- arsenic-vacancy–hydrogen complex near the interface of Al₂O₃-capped cation-terminated In₀.₅Ga₀.₅As(001), 2.0 Å into In₀.₅Ga₀.₅As from interface 1 (cation-terminated top (001) face of In₀.₅Ga₀.₅As, in contact with Al₂O₃): HISS (remark: one site in one model; one charge is only metastable; the passivant doesn't stay bonded at the defect; includes a wider rearrangement of the stack; the same calculation in HSE06 missed its lab check) E_t − E_v (0/-1), In₀.₅Ga₀.₅As 2.11 eV, E_t − E_v (0/-2), In₀.₅Ga₀.₅As 1.43 eV